When Au_Si in 4H-SiC (hexagonal Si position in the 4H lattice, charge q = -1, 2 unpaired e⁻) is calculated with r2SCAN + T-matrix (remark: not checked against measurements; the defect's scattering is probably a little low; a charged defect's resonance can depend on the cell's size; leaves out scattering by the defect's spin or reorientation; the force constants are rough; sensitive to a small gap between the defect's levels), the lowest resonant phonon-scattering frequency, sharp or broad, from the scattering phase shifts is 2.3 THz.